## hexagonal In<sub>2</sub>Cu<sub>3</sub>Ge [No. 191], on the lattice of Ni3In2Ge
HSE06 hybrid DFT results
calculated band gap: 0.0 eV

## monoclinic NiB [No. 12]
HISS results
calculated band gap: 0.0 eV
observed: NiB (Cmcm): band gap = 0 eV (metallic, no gap)

## NbIrCo [P63/mmc], at 4 GPa
r2SCAN meta-GGA results
calculated band gap: 0.0 eV

## Al4PAs2Sb [R3m], at 1.5 GPa
DFT-LDA results
calculated band gap: 0.4 eV

## rhombohedral ThOHF [No. 166]
HSE06+D3(BJ) results
calculated band gap: 5.8 eV

## NbAu5 [Cmmm]
HSE06 hybrid DFT results
calculated band gap: 0.0 eV

## Sn2Pb3Se2Te3 [R3m]
DFT (PBEsol) results
remark: doubtful: the gap is so narrow that the bands may be crossed or inverted
calculated band gap: 0.1 eV

## Mg3ZnTe4 [P-43m]
DD-RSH-CAM results
calculated band gap: 3.2 eV

## MgCd2Zn2Se5 [Imm2], on the lattice of MgCd2Zn2S5
HSE06 hybrid DFT results
calculated band gap: 2.6 eV

## trigonal Ba<sub>2</sub>H<sub>3</sub>Br [No. 164]
r2SCAN+D3(BJ) results
calculated band gap: 2.6 eV

## Al<sub>2</sub>ZnO<sub>4</sub> spinel [No. 227]
SCAN0 results
calculated band gap: 7.1 eV

## orthorhombic AlPtMo<sub>3</sub>Nb<sub>3</sub> [No. 25]
HISS results
calculated band gap: 0.0 eV

## CsBrF2 [R-3m]
HSE06 hybrid DFT results
calculated band gap: 4.9 eV

## hexagonal ZrHfCGe [No. 187]
DFT (PBEsol) results
calculated band gap: 0.0 eV

## orthorhombic Au<sub>2</sub>Ru<sub>2</sub>MoTa [No. 38]
r2SCAN meta-GGA results
calculated band gap: 0.0 eV

## monoclinic Au<sub>2</sub>N<sub>2</sub>C<sub>2</sub>SO [No. 6], +3% biaxial strain in the (001) plane
PBEsol+D3(BJ) results
calculated band gap: 2.0 eV